Calculated properties

crystal & system & theory & remark & net charge on Si from ground-state IAO population analysis [e] \\
\hline
SiO2 on Si(001) & Si atom (bonded to 1 Cl at 2.06 Å and 3 Si at 2.32 to 2.41 Å; bonded to the added Cl; 0.8 Å into the Si from the interface) at a Si dangling bond (backed by three Si, a model of the Pb1 centre) with added Cl (charge 0; at the interface) in a stack & HSE & one small model of the interface & 0.21 \\